Formula  Space group  System  Method  Filled surface states above valence top [eV]  Tensile surface stress averaged over directions [N/m]
orthorhombic KPO2F2  Pnma  (210) surface plane, top layer F, then OF  r2SCAN  0.18  0.2